ωB97M-V//ωB97X-D3(BJ) run on gaseous C7H6 (SMILES [CH]c1ccccc1) (remark: not checked against measurements; a ground state's spin is unsure) finished: first adiabatic ionization energy = 7.38 eV